Simulation summary

Crystal & Symmetry & System & Theory & Average Fermi velocity [×10⁵ m/s] \\
\hline
MoAs2 & C2/m & r2SCAN structure, axes b < c < a & PBEsol & 4.10 \\